Relaxed structures from a DFT study of an O vacancy near the interface of SiO2 on Si0.75Ge0.25(001) strained to Si

They can include metastable forms and reference structures, such as a clean host or a free molecule. Learned potentials proposed many of the starting structures, and made any amorphous part.

A periodic cell (Ge20H6O68Si113), relaxed in r2SCAN:
207
Lattice="10.8886 0 0 0 10.8886 0 0.5327 0.1803 30.2467" pbc="T T T"
O 2.812 8.188 0.155
O 8.33 2.696 0.252
Si 4.384 4.113 0.637
Si 1.659 7.09 0.604
Si 3.928 9.315 0.63
Si 1.265 1.279 0.71
Si 9.137 9.095 0.723
Si 7.241 1.565 0.771
Si 9.444 3.765 0.843
Si 7.445 7.367 0.751
Si 2.8 5.403 1.857
Si 5.571 8.187 1.94
Si 2.801 0.021 1.971
Si 8.307 5.509 1.963
Si 0.08 8.187 1.96
Si 5.66 2.757 2.051
Si 8.279 10.831 2.086
Si 10.924 2.59 2.193
Si 4.196 1.383 3.323
Si 1.488 4.054 3.326
Si 4.191 6.756 3.264
Si 1.45 9.53 3.346
Si 6.981 4.132 3.398
Si 9.684 6.788 3.373
Si 6.842 9.531 3.405
Si 9.598 1.249 3.521
Si 2.857 2.734 4.713
Si 2.849 8.145 4.656
Si 8.277 8.16 4.712
Si 8.288 2.723 4.777
Ge 0.117 5.387 4.761
Ge 5.506 5.415 4.751
Ge 0.101 10.788 4.849
Ge 5.488 10.883 4.786
Ge 1.513 6.804 6.134
Ge 6.914 6.812 6.141
Si 4.134 9.47 6.14
Ge 1.501 1.367 6.151
Ge 6.912 1.373 6.181
Si 4.165 4.037 6.173
Si 9.638 4.026 6.175
Si 9.588 9.441 6.202
Si 2.839 5.413 7.55
Si 8.256 5.382 7.506
Si 10.974 8.108 7.544
Si 5.517 8.162 7.534
Si 2.82 10.838 7.531
Si 5.518 2.699 7.564
Si 10.991 2.69 7.557
Si 8.265 10.843 7.56
Si 4.171 1.304 8.9
Si 9.616 1.333 8.918
Si 1.481 4.032 8.902
Si 6.91 4.038 8.903
Si 9.589 6.737 8.867
Si 4.181 6.793 8.917
Si 1.454 9.481 8.886
Si 6.887 9.489 8.919
Si 8.249 8.092 10.238
Si 2.877 2.7 10.26
Si 8.251 2.688 10.29
Ge 10.91 5.34 10.255
Ge 5.544 5.398 10.305
Si 2.824 8.167 10.274
Ge 5.496 10.824 10.339
Ge 10.967 10.816 10.297
Ge 1.41 6.773 11.588
Si 9.55 9.423 11.633
Ge 1.534 1.332 11.651
Ge 6.873 1.369 11.745
Si 4.194 4.027 11.707
Si 9.571 4.001 11.719
Ge 6.941 6.762 11.753
Si 4.154 9.44 11.769
Si 2.752 5.387 12.94
Si 10.975 2.629 12.996
Si 10.902 8.082 12.994
Si 8.178 10.718 13.016
Si 2.867 10.889 13.123
Si 5.548 2.773 13.211
Si 8.286 5.37 13.176
Si 5.507 8.056 13.157
Si 9.657 1.131 14.224
Si 1.437 4.02 14.307
Si 1.406 9.441 14.259
Si 4.044 6.666 14.407
Si 9.628 6.774 14.494
Si 6.84 9.446 14.517
Si 4.204 1.395 14.56
Si 7.043 4.001 14.666
Si 2.761 8.19 15.62
Si 10.961 10.703 15.624
Si 8.502 2.493 15.663
Si 3.04 3.072 15.753
Ge 11.076 5.405 15.799
Si 8.263 8.122 15.862
Ge 5.598 10.928 15.984
Si 4.131 5.101 16.213
O 1.137 0.842 16.341
Si 10.136 3.568 16.942
Ge 6.314 4.864 16.868
Si 1.804 6.637 17.051
Si 4.018 9.496 17.076
Si 9.482 9.658 17.113
Si 7.431 1.108 17.207
O 2.437 2.736 17.287
Si 0.956 2.046 17.414
O 3.114 5.705 17.385
Ge 7.137 7.021 17.687
O 8.451 10.807 17.693
H 3.097 10.331 17.902
H 9.621 3.925 18.277
O 10.111 8.902 18.425
O 7.123 2.023 18.54
O 1.259 7.198 18.47
Si 5.437 8.445 18.587
O 0.545 1.322 18.804
Si 6.724 3.578 18.861
Si 10.834 7.703 19.248
O 6.029 9.817 19.317
O 9.857 6.421 19.446
O 7.893 4.484 19.587
Si 8.273 6.085 19.622
O 4.814 7.535 19.804
O 5.501 3.485 19.924
Si 10.994 1.374 20.357
O 4.809 0.994 20.59
O 9.389 1.248 20.63
O 0.438 8.295 20.666
Si 5.696 10.541 20.736
O 0.601 2.797 20.907
Si 4.734 2.561 21.019
O 3.203 3.025 21.063
O 7.889 6.593 21.121
O 0.781 10.957 21.063
Si 4.609 7.849 21.384
O 7.087 10.971 21.417
O 1.66 5.121 21.572
O 4.891 9.434 21.625
Si 11.028 9.57 21.61
Si 8.645 0.278 21.709
Si 1.801 3.494 21.724
O 9.411 9.738 21.669
O 3.097 7.438 21.769
O 5.605 6.96 22.291
O 5.415 2.743 22.482
Si 2.377 6.21 22.53
Si 7.082 6.346 22.502
O 7.04 4.768 22.874
O 0.737 9.298 23.075
O 8.802 0.877 23.198
O 1.607 2.965 23.233
O 3.51 5.356 23.31
Si 6.238 3.561 23.607
O 1.362 6.802 23.63
O 7.752 7.146 23.732
H 2.029 3.39 23.986
Si 0.71 8.158 24.214
O 7.194 2.535 24.408
Si 8.101 1.21 24.607
O 10.105 7.795 24.641
O 5.278 4.205 24.747
Si 3.953 5.114 24.834
Si 8.648 7.309 25.062
O 7.207 10.826 25.113
O 2.732 4.266 25.499
O 1.498 8.707 25.491
O 4.183 6.528 25.568
O 9.295 1.523 25.653
O 8.722 5.867 25.814
O 5.503 8.826 25.923
O 8.047 8.458 26.037
Si 6.915 9.611 26.158
H 2.942 10.654 26.223
O 0.758 2.707 26.324
Si 4.623 7.657 26.645
Si 2.236 9.464 26.707
Si 10.157 2.245 26.805
Si 2.02 3.601 26.792
O 9.384 3.619 27.214
Si 8.977 5.191 27.263
O 3.322 8.382 27.285
O 3.105 2.66 27.526
O 5.271 4.199 27.633
O 6.9 10.258 27.643
O 1.598 4.797 27.782
O 5.483 6.871 27.78
O 1.141 9.929 27.812
O 10.351 1.147 27.993
O 5.341 1.488 27.974
O 10.168 6.043 27.983
O 7.615 5.308 28.114
Si 4.542 2.866 28.228
Si 6.033 5.457 28.35
Si 6.121 0.278 28.726
Si 0.583 5.527 28.801
Si 11.023 10.766 28.767
O 9.913 9.751 29.391
O 1.4 6.725 29.511
O 5.082 10.223 29.54
H 7.689 7.315 29.564
O 7.195 0.968 29.706
O 4.38 3.159 29.814
O 10.942 4.442 29.868
H 2.35 2.416 29.995
O 5.748 5.376 29.951
O 0.917 0.393 30.078

A periodic cell (Ge20H6O68Si113, charge +2), relaxed in r2SCAN:
207
Lattice="10.8886 0 0 0 10.8886 0 0.5327 0.1803 30.2467" pbc="T T T"
O 2.842 8.141 0.16
O 8.353 2.658 0.255
Si 1.683 7.053 0.614
Si 3.954 9.271 0.634
Si 1.291 1.209 0.696
Si 4.396 4.087 0.657
Si 9.151 9.05 0.749
Si 7.261 1.528 0.766
Si 9.477 3.715 0.846
Si 7.472 7.318 0.763
Si 2.824 5.372 1.878
Si 5.602 8.146 1.942
Si 8.349 5.465 1.964
Si 0.111 8.155 1.966
Si 2.837 10.868 1.971
Si 5.691 2.724 2.051
Si 8.3 10.797 2.092
Si 0.073 2.536 2.183
Si 4.234 1.343 3.319
Si 1.521 4.003 3.326
Si 4.233 6.72 3.271
Si 1.493 9.492 3.347
Si 7.025 4.091 3.392
Si 9.726 6.745 3.372
Si 6.875 9.487 3.408
Si 9.636 1.208 3.519
Si 2.901 2.693 4.711
Ge 5.564 5.38 4.747
Si 2.897 8.111 4.656
Si 8.323 8.12 4.707
Si 8.335 2.69 4.772
Ge 0.161 5.346 4.757
Ge 0.148 10.753 4.843
Ge 5.529 10.847 4.783
Ge 1.566 6.762 6.123
Ge 6.98 6.768 6.146
Si 4.185 9.432 6.139
Ge 1.55 1.323 6.15
Ge 6.962 1.337 6.167
Si 4.223 4 6.155
Si 9.689 3.989 6.171
Si 9.642 9.4 6.188
Si 0.154 2.656 7.547
Si 5.577 2.67 7.549
Si 2.903 5.374 7.53
Si 8.336 5.351 7.52
Si 0.149 8.077 7.529
Si 5.577 8.122 7.522
Si 2.876 10.798 7.531
Si 8.324 10.81 7.535
Si 4.23 1.28 8.88
Si 9.671 1.292 8.901
Si 1.552 3.992 8.878
Si 6.978 4 8.891
Si 9.691 6.709 8.878
Si 4.24 6.754 8.9
Si 1.514 9.435 8.886
Si 6.96 9.452 8.888
Si 2.924 2.66 10.247
Si 8.338 8.081 10.213
Si 8.316 2.647 10.277
Ge 11.048 5.322 10.263
Ge 5.613 5.366 10.279
Si 2.891 8.117 10.272
Ge 5.567 10.794 10.29
Ge 11.032 10.79 10.282
Si 9.643 9.396 11.626
Ge 1.593 1.29 11.657
Ge 6.935 1.304 11.719
Si 4.264 3.982 11.667
Si 9.679 3.97 11.657
Ge 1.561 6.713 11.673
Ge 7.016 6.751 11.695
Si 4.218 9.435 11.715
Si 11.056 2.626 12.987
Si 10.998 8.056 12.991
Si 8.263 10.694 13.004
Si 5.552 2.69 13.146
Si 2.963 5.33 13.054
Si 8.385 5.343 13.059
Si 5.608 8.099 13.075
Si 2.926 10.824 13.115
Si 9.69 1.167 14.205
Si 1.539 3.99 14.337
Si 1.515 9.366 14.303
Si 7.038 4.005 14.445
Si 9.686 6.739 14.432
Si 4.311 6.704 14.481
Si 6.914 9.426 14.498
Si 4.239 1.319 14.571
Si 8.448 2.548 15.608
Si 10.978 10.659 15.563
Ge 0.276 5.436 15.748
Si 2.892 8.115 15.724
Si 8.307 8.043 15.822
Si 2.935 2.834 15.862
Ge 6.022 5.552 16.019
Ge 5.654 10.885 15.982
O 1.051 0.767 16.454
Si 4.044 4.672 16.648
Si 10.097 3.648 16.803
Si 9.502 9.596 16.997
Si 7.49 1.083 17.148
Si 1.828 6.599 17.143
Si 4.112 9.481 17.15
Si 0.751 2.034 17.41
O 2.285 2.616 17.417
O 3.062 5.569 17.577
O 8.489 10.756 17.585
Ge 7.17 6.97 17.699
H 3.193 10.338 17.959
H 9.619 4.074 18.123
O 10.102 8.861 18.327
O 7.336 1.949 18.548
O 1.253 7.19 18.545
Si 5.521 8.46 18.688
O 10.965 1.412 18.774
Si 10.801 7.744 19.251
O 9.834 6.465 19.525
O 6.019 9.856 19.462
Si 8.325 5.876 19.656
O 8.312 4.215 19.759
Si 7.618 2.776 19.874
O 4.922 7.513 19.884
Si 10.782 1.64 20.34
O 6.198 2.942 20.601
O 11.197 8.508 20.624
O 8.976 1.73 20.695
O 0.684 2.954 20.746
O 4.556 0.888 20.821
O 3.425 3.224 20.938
Si 5.57 10.514 20.879
O 0.392 0.34 21.134
O 7.762 6.357 21.092
Si 4.792 2.426 21.312
O 6.886 0.314 21.532
O 1.698 5.176 21.527
Si 4.654 7.769 21.467
O 9.167 9.956 21.509
Si 1.95 3.571 21.599
Si 10.789 9.732 21.585
Si 8.43 0.456 21.823
O 3.109 7.449 21.76
O 4.958 9.336 21.79
O 5.585 6.828 22.381
Si 7.05 6.168 22.545
Si 2.331 6.273 22.541
O 5.127 2.617 22.88
O 6.95 4.588 22.921
O 1.772 2.876 23.036
O 0.439 9.441 23.053
O 8.727 1.013 23.275
O 3.396 5.409 23.389
O 1.229 6.947 23.488
O 7.841 6.983 23.682
Si 6.111 3.514 23.825
H 2.131 3.243 23.853
Si 0.614 8.275 24.178
O 7.08 2.507 24.629
O 10.066 7.867 24.73
Si 8.027 1.201 24.751
O 5.233 4.35 24.879
Si 3.833 5.148 24.918
Si 8.636 7.244 25.075
O 7.181 10.744 25.097
O 1.535 8.842 25.349
O 2.655 4.183 25.482
O 3.98 6.559 25.655
O 9.239 1.472 25.763
O 8.781 5.813 25.817
O 7.908 8.346 26.007
O 5.396 8.821 25.957
Si 6.838 9.549 26.171
H 2.914 10.735 26.27
O 0.703 2.652 26.377
Si 4.5 7.678 26.71
Si 2.176 9.535 26.673
Si 1.972 3.554 26.816
Si 10.107 2.226 26.907
O 9.333 3.604 27.277
Si 8.953 5.183 27.304
O 3.205 8.437 27.313
O 3.077 2.641 27.552
O 6.883 10.24 27.629
O 5.225 4.19 27.659
O 1.006 9.946 27.711
O 1.56 4.795 27.751
O 5.37 6.87 27.819
O 5.327 1.473 27.99
O 10.132 6.024 28.05
O 10.289 1.161 28.113
O 7.551 5.357 28.066
Si 4.517 2.846 28.256
Si 5.975 5.462 28.361
Si 6.117 0.258 28.732
Si 0.578 5.503 28.819
Si 10.984 10.737 28.79
O 9.896 9.706 29.414
O 1.416 6.685 29.527
O 5.093 10.185 29.54
H 7.721 7.275 29.574
O 7.207 0.938 29.7
O 4.37 3.134 29.843
O 10.977 4.384 29.869
H 2.353 2.338 29.964
O 5.745 5.358 29.967
O 0.964 0.293 30.074

A periodic cell (Ge20H6O68Si113, charge +1, net moment 1 μB), relaxed in r2SCAN:
207
Lattice="10.8886 0 0 0 10.8886 0 0.5327 0.1803 30.2467" pbc="T T T"
O 2.845 8.145 0.156
O 8.355 2.662 0.253
Si 1.687 7.057 0.615
Si 3.958 9.275 0.636
Si 1.298 1.217 0.697
Si 4.404 4.09 0.654
Si 7.264 1.531 0.767
Si 9.478 3.721 0.848
Si 7.479 7.325 0.767
Si 9.16 9.057 0.754
Si 2.831 5.375 1.877
Si 5.608 8.154 1.944
Si 8.355 5.471 1.969
Si 0.119 8.159 1.971
Si 2.841 10.874 1.973
Si 5.696 2.73 2.052
Si 8.306 10.804 2.095
Si 0.077 2.542 2.183
Si 4.24 1.349 3.324
Si 1.529 4.008 3.329
Si 4.239 6.727 3.273
Si 7.029 4.096 3.397
Si 9.733 6.751 3.378
Si 1.499 9.497 3.353
Si 6.881 9.494 3.414
Si 9.641 1.216 3.523
Si 2.909 2.701 4.718
Si 2.905 8.118 4.663
Si 8.331 8.128 4.714
Si 8.342 2.698 4.778
Ge 0.171 5.354 4.764
Ge 5.572 5.39 4.752
Ge 0.155 10.762 4.848
Ge 5.538 10.856 4.79
Ge 1.577 6.77 6.134
Si 4.194 9.44 6.146
Ge 1.558 1.331 6.158
Ge 6.97 1.347 6.177
Si 4.232 4.013 6.162
Si 9.698 3.996 6.178
Ge 6.989 6.775 6.154
Si 9.65 9.41 6.195
Si 2.912 5.382 7.544
Si 8.349 5.36 7.529
Si 0.159 8.088 7.537
Si 5.587 8.13 7.531
Si 2.887 10.807 7.539
Si 8.335 10.82 7.546
Si 0.164 2.664 7.557
Si 5.592 2.689 7.556
Si 4.238 1.303 8.88
Si 9.682 1.302 8.916
Si 1.557 4 8.893
Si 6.996 4.011 8.908
Si 9.704 6.718 8.886
Si 4.253 6.762 8.913
Si 1.526 9.445 8.897
Si 6.968 9.463 8.897
Si 8.348 8.088 10.22
Si 2.933 2.671 10.262
Si 8.339 2.66 10.3
Ge 11.058 5.334 10.281
Ge 5.626 5.374 10.295
Si 2.902 8.127 10.284
Ge 5.578 10.824 10.282
Ge 11.048 10.803 10.296
Si 9.659 9.4 11.632
Ge 1.602 1.303 11.682
Ge 6.939 1.32 11.729
Si 4.272 3.992 11.684
Si 9.701 3.983 11.693
Ge 1.583 6.711 11.69
Ge 7.029 6.766 11.708
Si 4.228 9.475 11.702
Si 11.106 2.663 13.033
Si 5.609 8.143 13.045
Si 11.011 8.053 12.997
Si 8.283 10.711 13
Si 8.381 5.344 13.087
Si 2.999 5.352 13.086
Si 2.936 10.834 13.137
Si 5.557 2.694 13.163
Si 9.7 1.194 14.201
Si 1.525 9.356 14.315
Si 1.626 3.995 14.41
Si 9.707 6.732 14.444
Si 7 4.039 14.48
Si 4.356 6.766 14.452
Si 6.933 9.433 14.48
Si 4.223 1.345 14.605
Si 10.954 10.639 15.544
Si 8.426 2.561 15.597
Si 2.901 8.091 15.736
Ge 0.309 5.434 15.766
Si 8.29 8.018 15.81
Si 3.02 2.878 15.994
Ge 5.838 5.552 15.968
Ge 5.656 10.878 15.959
O 1.012 0.712 16.48
Si 10.087 3.647 16.782
Si 9.476 9.576 16.971
Si 7.48 1.076 17.126
Si 4.12 9.48 17.141
Si 4.202 4.45 17.18
Si 1.887 6.548 17.179
Si 0.702 2.002 17.395
O 2.226 2.564 17.47
Ge 7.114 6.91 17.625
O 8.48 10.749 17.563
O 3.061 5.534 17.704
H 3.22 10.349 17.957
H 9.622 4.064 18.11
O 10.095 8.872 18.312
O 7.32 1.923 18.542
O 1.247 7.201 18.535
Si 5.54 8.445 18.659
O 10.885 1.409 18.762
Si 10.783 7.736 19.218
O 9.806 6.461 19.484
O 6.036 9.836 19.464
Si 8.292 5.875 19.599
O 8.291 4.209 19.742
Si 7.591 2.777 19.847
O 4.927 7.504 19.863
Si 10.744 1.627 20.325
O 6.183 2.932 20.597
O 11.161 8.485 20.613
O 8.95 1.719 20.698
O 0.658 2.932 20.744
O 4.546 0.873 20.808
O 3.4 3.203 20.937
Si 5.561 10.498 20.866
O 11.257 0.326 21.113
O 7.748 6.349 21.058
Si 4.775 2.412 21.293
Si 4.646 7.757 21.438
O 1.676 5.156 21.523
O 9.143 9.947 21.511
O 6.861 0.298 21.555
Si 1.924 3.549 21.587
Si 10.766 9.718 21.561
O 3.102 7.427 21.733
Si 8.41 0.451 21.815
O 4.934 9.325 21.776
O 5.576 6.823 22.366
Si 7.043 6.161 22.508
Si 2.32 6.259 22.519
O 5.11 2.612 22.867
O 6.94 4.583 22.901
O 1.746 2.867 23.033
O 0.431 9.435 23.031
O 8.721 1.005 23.27
O 3.384 5.401 23.377
O 1.228 6.941 23.476
O 7.836 6.969 23.656
H 2.128 3.236 23.838
Si 6.1 3.51 23.8
Si 0.606 8.272 24.152
O 7.07 2.507 24.613
Si 8.021 1.206 24.739
O 10.057 7.864 24.709
O 5.228 4.346 24.863
Si 3.83 5.148 24.901
Si 8.627 7.239 25.046
O 7.176 10.752 25.101
O 1.519 8.84 25.333
O 2.655 4.189 25.482
O 3.985 6.56 25.637
O 9.233 1.485 25.753
O 8.781 5.815 25.803
O 7.897 8.341 25.982
O 5.388 8.829 25.959
Si 6.835 9.55 26.165
H 2.907 10.727 26.251
O 0.704 2.657 26.38
Si 4.494 7.676 26.698
Si 2.164 9.53 26.654
Si 1.975 3.558 26.815
Si 10.104 2.231 26.898
O 9.332 3.61 27.271
Si 8.956 5.191 27.292
O 3.192 8.43 27.296
O 3.083 2.643 27.548
O 6.888 10.233 27.629
O 5.237 4.187 27.65
O 0.999 9.948 27.695
O 1.566 4.796 27.755
O 5.36 6.869 27.81
O 5.333 1.47 27.984
O 10.139 6.029 28.035
O 10.283 1.162 28.102
O 7.553 5.372 28.054
Si 4.525 2.846 28.251
Si 5.977 5.465 28.353
Si 6.123 0.256 28.73
Si 0.579 5.508 28.817
Si 10.987 10.744 28.782
O 9.905 9.714 29.417
O 1.415 6.69 29.527
O 5.096 10.188 29.538
H 7.73 7.282 29.577
O 7.211 0.941 29.696
O 4.383 3.135 29.837
O 10.97 4.391 29.864
H 2.366 2.355 29.976
O 5.75 5.36 29.957
O 0.981 0.31 30.051

A periodic cell (Ge20H6O68Si113, charge +1, net moment 1 μB), relaxed in r2SCAN:
207
Lattice="10.8886 0 0 0 10.8886 0 0.5327 0.1803 30.2467" pbc="T T T"
O 2.811 8.19 0.157
O 8.334 2.695 0.255
Si 4.383 4.114 0.619
Si 1.657 7.091 0.59
Si 3.929 9.317 0.617
Si 1.26 1.273 0.692
Si 7.44 7.362 0.737
Si 9.132 9.094 0.705
Si 7.241 1.564 0.756
Si 9.45 3.766 0.831
Si 2.801 5.404 1.853
Si 5.572 8.185 1.934
Si 2.8 0.023 1.964
Si 5.657 2.757 2.043
Si 8.305 5.509 1.957
Si 0.075 8.19 1.953
Si 8.281 10.829 2.08
Si 0.044 2.592 2.185
Si 4.195 1.383 3.312
Si 1.49 4.057 3.318
Si 4.189 6.759 3.252
Si 1.449 9.532 3.332
Si 6.978 4.131 3.384
Si 9.683 6.789 3.363
Si 6.843 9.531 3.395
Si 9.6 1.253 3.504
Si 2.856 2.734 4.713
Ge 5.506 5.419 4.748
Si 2.847 8.146 4.658
Si 8.277 8.16 4.713
Si 8.287 2.724 4.777
Ge 0.117 5.389 4.758
Ge 0.101 10.79 4.846
Ge 5.488 10.885 4.781
Ge 1.5 1.365 6.144
Ge 1.512 6.804 6.129
Ge 6.913 6.811 6.136
Si 4.136 9.473 6.132
Ge 6.911 1.371 6.174
Si 4.168 4.039 6.164
Si 9.64 4.028 6.167
Si 9.589 9.444 6.195
Si 8.257 5.383 7.511
Si 10.975 8.111 7.549
Si 5.515 8.163 7.537
Si 2.822 10.838 7.535
Si 5.519 2.701 7.567
Si 10.99 2.691 7.561
Si 2.839 5.414 7.553
Si 8.264 10.843 7.564
Si 4.173 1.307 8.897
Si 9.615 1.333 8.917
Si 1.483 4.032 8.9
Si 6.912 4.038 8.902
Si 9.589 6.739 8.865
Si 4.181 6.793 8.915
Si 1.457 9.481 8.885
Si 6.887 9.487 8.917
Si 8.247 8.091 10.249
Si 2.878 2.701 10.269
Si 8.251 2.688 10.3
Ge 10.911 5.342 10.261
Ge 5.546 5.4 10.313
Si 2.825 8.166 10.285
Ge 5.497 10.826 10.345
Ge 10.969 10.817 10.304
Ge 1.412 6.771 11.592
Si 9.553 9.423 11.636
Ge 1.534 1.331 11.654
Ge 6.873 1.369 11.75
Si 4.198 4.026 11.711
Si 9.572 4.004 11.722
Ge 6.941 6.76 11.76
Si 4.159 9.441 11.772
Si 10.976 2.629 13.006
Si 2.754 5.387 12.951
Si 10.902 8.081 13.005
Si 8.179 10.716 13.025
Si 2.869 10.891 13.131
Si 5.552 2.774 13.224
Si 8.288 5.369 13.189
Si 5.509 8.057 13.171
Si 9.656 1.133 14.228
Si 1.438 4.021 14.314
Si 1.409 9.44 14.262
Si 4.045 6.667 14.415
Si 9.63 6.773 14.504
Si 6.846 9.445 14.527
Si 4.207 1.394 14.566
Si 7.045 4.002 14.678
Si 2.761 8.192 15.63
Si 10.962 10.704 15.632
Si 8.507 2.493 15.677
Si 3.042 3.072 15.762
Ge 11.079 5.404 15.813
Si 8.266 8.12 15.876
Ge 5.601 10.929 15.994
Si 4.137 5.101 16.222
O 1.139 0.852 16.329
Ge 6.318 4.863 16.884
Si 10.14 3.567 16.956
Si 1.807 6.639 17.065
Si 4.02 9.498 17.083
Si 9.487 9.657 17.127
Si 7.434 1.107 17.22
O 2.44 2.736 17.292
Si 0.961 2.042 17.423
O 3.118 5.706 17.39
Ge 7.14 7.02 17.7
O 8.453 10.805 17.697
H 3.096 10.338 17.9
H 9.624 3.929 18.288
O 10.118 8.901 18.432
O 7.128 2.023 18.548
O 1.264 7.201 18.479
Si 5.438 8.448 18.596
O 0.544 1.302 18.8
Si 6.728 3.575 18.879
Si 10.84 7.704 19.264
O 6.028 9.822 19.315
O 9.862 6.422 19.45
O 7.901 4.484 19.591
Si 8.28 6.084 19.635
O 4.811 7.536 19.803
O 5.503 3.486 19.934
Si 10.996 1.37 20.358
O 4.811 0.996 20.591
O 9.391 1.243 20.626
O 0.442 8.297 20.677
Si 5.697 10.542 20.741
O 0.603 2.8 20.885
Si 4.731 2.56 21.027
O 3.201 3.026 21.059
O 7.891 6.595 21.127
O 0.787 10.96 21.07
Si 4.604 7.848 21.385
O 7.091 10.967 21.416
O 1.657 5.124 21.561
O 4.892 9.433 21.624
Si 11.035 9.574 21.624
Si 8.648 0.278 21.713
Si 1.796 3.497 21.714
O 9.418 9.74 21.681
O 3.092 7.44 21.765
O 5.599 6.953 22.286
O 5.409 2.74 22.49
Si 2.373 6.21 22.525
Si 7.076 6.342 22.505
O 7.038 4.763 22.87
O 0.747 9.301 23.087
O 8.802 0.889 23.196
O 1.591 2.967 23.221
O 3.507 5.354 23.302
Si 6.236 3.561 23.61
O 1.361 6.798 23.629
O 7.735 7.144 23.738
H 2.02 3.385 23.974
Si 0.707 8.151 24.215
O 7.191 2.537 24.416
Si 8.099 1.213 24.605
O 10.097 7.789 24.625
O 5.278 4.213 24.748
Si 3.95 5.117 24.826
Si 8.644 7.306 25.058
O 7.208 10.823 25.106
O 2.73 4.265 25.491
O 1.48 8.687 25.508
O 4.174 6.53 25.564
O 9.289 1.519 25.659
O 8.72 5.865 25.812
O 5.504 8.826 25.915
O 8.049 8.455 26.039
Si 6.917 9.608 26.148
H 2.929 10.65 26.202
O 0.756 2.706 26.317
Si 4.622 7.66 26.635
Si 2.233 9.461 26.702
Si 10.155 2.245 26.801
Si 2.018 3.6 26.78
O 9.387 3.619 27.22
Si 8.974 5.19 27.259
O 3.327 8.389 27.286
O 3.1 2.659 27.521
O 5.269 4.2 27.631
O 6.9 10.256 27.637
O 1.597 4.795 27.775
O 5.482 6.873 27.774
O 1.153 9.933 27.822
O 10.355 1.153 27.997
O 5.34 1.49 27.972
O 10.163 6.044 27.985
O 7.615 5.307 28.116
Si 4.538 2.867 28.217
Si 6.032 5.46 28.338
Si 6.123 0.278 28.711
Si 0.583 5.528 28.786
Si 11.021 10.766 28.759
O 9.906 9.746 29.378
O 1.4 6.726 29.504
O 5.084 10.226 29.537
H 7.681 7.31 29.553
O 7.196 0.965 29.7
O 4.372 3.158 29.809
O 10.95 4.448 29.868
O 5.746 5.38 29.944
H 2.343 2.397 29.964
O 0.893 0.381 30.095
